DFT results

formula; symmetry; system; functional; Hubbard parameter U of the frontier d bands in the constrained random-phase approximation [eV]; cRPA Hund's coupling J for the frontier d bands [eV]; cRPA U/W ratio of the frontier d bands; energy cost of moving an electron between two ions divided by the hopping broadening of its orbitals
MoMgF₆; R-3, #148; bands: r2scan; constrained RPA (on r²SCAN's bands without spin); 5.9; 0.39; 30.86; 29.87